DFT results

| Crystal | Symmetry | Method | Energy relative to the P4/mmm structure [meV/atom] |
|---|---|---|---|
| cubic barium tin titanium oxide (Ba2SnTiO6) | Fm-3m | r²SCAN | -7.01 |